GaN (gallium nitride) (space group P6_3mc, hexagonal), In on Ga's site at the perfect basal screw dislocation, Burgers vector 1/3⟨11-20⟩, line along ⟨11-20⟩, core structure: shuffle set, in the middle of a six-membered ring, one defect per 12.7 Å of line
functional: HSE06 on r2SCAN geometries
remark: the same calculation in r2SCAN missed its lab check in Si
binding energy to the dislocation (positive = attractive) at a Fermi level 0.16 eV above the VBM: 0.78 eV
binding energy to the dislocation (positive = attractive) at a Fermi level 2.98 eV above the VBM: 0.78 eV

a free-standing (101) film of 6 cation layers cut from anatase (I41/amd) TiO2, 2×1 cell, bare, doped with 1 Al for Ti and 1 interstitial H per 39 Å² cell, dopants in the middle layers
functional: r2SCAN on r2SCAN+rVV10 geometries
remark: not checked against measurements
solution energy (taking up corundum and H2O and giving off rutile TiO2): 0.127 eV per Al
magnitude of the dopant-induced change in the vacuum potential step across the slab: 0.03 eV

amorphous In-Ga-Zn oxide (In:Ga:Zn = 3:1:1), O atom (of a hydroxyl; neighbours In at 2.23 Å (which has 6 O), In at 2.24 Å (6 O), Zn at 2.34 Å (6 O); H at 0.974 Å; 0.97 Å from the defect) at interstitial H (charge +1; as a hydroxyl; nearest metals In at 2.4 Å, Zn at 2.5 Å, Zn at 2.6 Å, In at 2.6 Å and In at 2.6 Å), 1 eV broadening, energy scale calibrated to ZnO's measured peak
functional: r2SCAN with a full core hole
remark: not checked against measurements; a learned potential made the glass
O K-edge XAS peak cross-section (1st of 2 peaks): 1.27 Mb
O K-edge absorption cross section at the 2nd of 2 peaks: 1.17 Mb

amorphous HfSiO4, reaction Hf-O + CH3OH → Hf-OCH3 + H-O of one molecule with one Hf-O bond, mean over 3 typical bonds
functional: r2SCAN on r2SCAN+rVV10 geometries
remark: barely checked against measurements; a learned potential made the glass; probably about 0.2 eV too low, to judge by coupled cluster on molecules; the search is unsure in glasses with a metal; at some sites the attacked bond doesn't fully break
transition-state energy relative to the gas-phase molecule and pristine glass: 1.86 eV

OH-terminated α-cristobalite SiO2(101) with 4.9 single Si-OH groups per nm², band of the Hf-H stretch of HfH bonded to two Cl and two O (one mode per cell) at the reacting site after the step O-HfCl3* + H2 → O-HfHCl2* + HCl (earlier: HfCl4 binds at O-H and loses Cl as HCl), 1.6 nm² per periodic cell
functional: rev-vdW-DF2
remark: such values missed their lab check in r2SCAN+rVV10; the product may have lower forms
harmonic vibrational wavenumber ν̃: 1634 1/cm

ordered Hf0.5Zr0.5O2 (space group Pc, monoclinic), C_O–Ta_Hf center, polar orthorhombic phase, Hf and Zr in alternate (001) planes, charge -1, on the O site with 2 Hf at 2.12 to 2.24 Å and 2 Zr at 2.15 to 2.26 Å, atom: C with 1 Ta at 1.94 Å, 2 Zr at 2.15 to 2.22 Å and 1 Hf at 2.22 Å, part of the defect
functional: PBEsol ΔSCF on r2SCAN geometries
remark: such values missed their lab check
C 1s XPS chemical shift vs. C on the O site (q = -2): 0.61 eV

C1 Si1 (space group P6_3mc, hexagonal), Mg on Si's site at the C core of the basal 30° Shockley partial, 4H polytype, Burgers vector 1/3⟨1-100⟩, line along ⟨11-20⟩, glide plane (0001), core structure: glide set, with its core atoms paired along the line, one defect per 12.3 Å of line
functional: r2SCAN
remark: not checked against measurements
(0/-1) transition level above the bulk valence band maximum for the defect at the dislocation core: 0.63 eV
(-1/-2) transition level above the bulk valence band maximum for the defect at the dislocation core: 1.47 eV
Fermi level above the bulk VBM at which the defect in the bulk changes between charge states +1 and 0: 0.06 eV
Fermi level above the bulk VBM at which the defect in the bulk changes between charge states 0 and -1: 0.43 eV
Fermi level above the bulk VBM at which the defect in the bulk changes between charge states -1 and -2: 0.89 eV

reaction Ru(acac)2(CO)2* + O* → Ru(CH3C(O)CHC(CH2)O)(acac)(CO)2* + OH* on Ru(0001) precovered with 7.5 O per nm², 1.59 nm² cell, acac: acetylacetonate
functional: RPBE//rev-vdW-DF2
reaction barrier referenced to the separately adsorbed reactants: 1.23 eV

reaction Al(CH3)3* → Al(CH3)2* + CH3* on Al/Ni-terminated NiAl(110) precovered with 3.0 Me-amd per nm², 1.64 nm² cell, Me-amd: N,N'-dimethylacetamidinate
functional: optB88-vdW//rev-vdW-DF2
remark: this method puts whole depositions too far uphill
reaction energy with each species adsorbed separately: 0.12 eV

aqueous Sn(CH3)2(OH)-OSn(OH)2CH3, before any attack on the bond shown by the dash
functional: ωB97M-V/SMD//B3LYP-D4
Wiberg index of the scissile Sn–O bond to the leaving group: 0.64
IAO charge on the central Sn atom: 1.76 e
net atomic charge of the leaving O from IAO population analysis: -1.06 e
ε_HOMO: -9.970 eV
energy of the lowest unoccupied molecular orbital (which may be diffuse): 0.330 eV

Mo3Si (space group Pm-3n), Ar trapped at a vacancy of Si
functional: PBEsol on rescaled r2SCAN geometries
remark: not checked against measurements; the small cell strains the interstitial, raising its energy
log₁₀ c_v for 50% Ar trapping at 100 °C (c_v in vacancies per host atom): -91.5
log₁₀ c_v for 50% Ar trapping at 400 °C (c_v in vacancies per host atom): -51.3
log₁₀ c_v for 50% Ar trapping at 800 °C (c_v in vacancies per host atom): -32.7

otherwise pristine mixed-dimer InP(001)(2×4), reaction AsH2C(CH3)3(g) + Cl* → AsHC(CH3)3* + HCl(g) (exchange with a surface group; the molecule's H atom bonds to the surface group's Cl atom, and the rest of the molecule stays on the surface) at a surface In atom, a neighbouring P is H-terminated, 2.77 nm² supercell
functional: HSE06-D3(BJ)//r2SCAN+rVV10
remark: not checked against measurements
energy of adsorption of the unreacted species (exothermic taken as negative): -1.14 eV
final-state energy with the by-product desorbed, referenced to the isolated reactants: 0.78 eV
reaction energy ΔE_r before product desorption, referenced to the separated reactants: 0.55 eV
desorption energy of the gaseous byproduct: 0.23 eV